DFT results

BiAlWO6 [No. 143] by DFT-r2SCAN => heat of formation -2.3 eV/atom
InS (indium monosulfide) [No. 225] by DFT-r2SCAN => heat of formation -0.5 eV/atom; vs experiment: InS (Pnnm): formation enthalpy = -138.1 kJ/mol (298.15 K)